Computed values

r2SCAN gives lead hafnate (PbHfO3) [Pbam, no. 55] an electronic permittivity of 5.54. PBE gives Ba4 Na1 O12 Sb3 [Im-3m, no. 229] an electronic permittivity of 4.41.